When BaPbO2 (Pmc21) is calculated with SevenNet-l3i5+D3(BJ) (machine-learned potential) (remark: doubtful: the cell and its end members may not have kept one structure), the energy of mixing from PbO and BaO in the Pbcm structure is -31.82 meV/atom.